First-principles data

A Hf atom (bonded to 1 H at 1.96 Å and 6 O at 2.00 to 2.42 Å; bonded to the added H; 0.4 Å into the amorphous HfO2 from the interface) at interstitial H (charge -1; 0.9 Å into the amorphous SiO2 from the interface) in a stack of amorphous HfO2 on an amorphous SiO2 substrate was studied in PBEsol ΔSCF on HSE06 geometries (remark: atoms' shifts narrowly missed their lab check; one small model of the interface; the frozen core made Hf's shifts 21% too large in test molecules), where its final-state contribution to the Hf 4f core-level shift relative to the same atom without the defect equals -0.14 eV.